Calculations on the gas-phase oxidative addition of HI to Ni(PF3)3 to form NiHI(PF3)3 with ωB97X-D3(BJ) (remark: the path may end in a higher isomer of the product) yield an internuclear distance R(I-H) of the ruptured bond in the reaction product of 3.93 angstrom, a MBO(I···H) for the cleaved bond in the product of 0.06, a Ni-I distance in the product (new bond) of 2.50 angstrom, a Mayer bond order of the new Ni-I bond in the product of 0.81, a Ni-H distance in the product (new bond) of 1.43 angstrom and a Mayer bond order of the new Ni-H bond in the product of 0.76.
With ωB97X-D3(BJ), we obtain for the transition state for gas-phase oxidative addition of HI to CuCl to give CuHClI (along the triplet reaction coordinate) a breaking iodine–hydrogen bond distance of 1.65 angstrom, an I-H Mayer bond order (breaking bond) of 0.84, an incipient Cu–I bond distance of 2.82 angstrom, a Cu–I Mayer bond order (forming bond) of 0.41, an incipient Cu–H bond distance of 2.23 angstrom and a Cu–H Mayer bond order (forming bond) of 0.16.
With ωB97X-D3(BJ), we obtain for the gas-phase oxidative addition of HI to Rh(CH2CHCH2)(CO) to form RhH(CH2CHCH2)I(CO) an internuclear distance R(I-H) of the ruptured bond in the reaction product of 3.00 angstrom, a MBO(I···H) for the cleaved bond in the product of 0.03, a Rh-I distance in the product (new bond) of 2.59 angstrom, a Mayer bond order of the new Rh-I bond in the product of 0.89, a Rh-H distance in the product (new bond) of 1.49 angstrom and a Mayer bond order of the new Rh-H bond in the product of 0.93.
With ωB97X-D3(BJ), we obtain for the gas-phase oxidative addition Ru(cymene) + HI → RuH(cymene)I (cymene: p-cymene) an internuclear distance of the reacting I–H bond in the second reactant of 1.61 angstrom, a second-reactant Mayer bond order for the I–H bond that undergoes reaction of 0.99 and a net atomic charge of I in the second reactant from Hirshfeld analysis of -0.06 e.
With ωB97X-D3(BJ), we obtain for the entrance-channel complex of the gas-phase W(CO)5 + HI → WHI(CO)5 oxidative addition (multiplicity = 1) a d(I–H) for the bond broken by the reaction of 1.62 angstrom, an I–H Mayer BO (bond cleaved in the reaction) of 0.95, a r(W–I) for the bond made in the reaction of 2.80 angstrom, a Mayer bond order of the new W–I bond made by the reaction of 0.48, a r(W–H) for the bond made in the reaction of 3.56 angstrom and a Mayer bond order of the new W–H bond made by the reaction of 0.00.
Calculations on the conversion of Rh(acac)(CO) to RhH(acac)I(CO) by vapor-phase oxidative addition of HI (acac: acetylacetonate) with ωB97X-D3(BJ) yield an internuclear distance R(I-H) of the ruptured bond in the reaction product of 2.89 angstrom, a MBO(I···H) for the cleaved bond in the product of 0.03, a Rh-I distance in the product (new bond) of 2.57 angstrom, a Mayer bond order of the new Rh-I bond in the product of 1.01, a Rh-H distance in the product (new bond) of 1.49 angstrom and a Mayer bond order of the new Rh-H bond in the product of 0.95.